{"formula": "LaScIr", "sg": "P4/nmm, no. 129", "xc": "vdW-DF2", "mean density of states in a window of roughly ±0.2 eV centred on EF [states/eV per atom]": 1.382}